With RPBE//rev-vdW-DF2, we obtain for the elementary step *AlH(Me-amd) → *AlH + *Me-amd on Ru(0001) (Me-amd: N,N'-dimethylacetamidinate) an intrinsic activation energy of the surface step, from the adsorbed reactant of 1.61 eV.
Calculations on the reaction MoO(Cp)* → MoO* + (Cp)* on Mo(110) with r²SCAN+rVV10//rev-vdW-DF2 (remark: the same calculation in rev-vdW-DF2 missed its lab check) yield an intrinsic activation energy of the surface step, from the adsorbed reactant of 0.96 eV.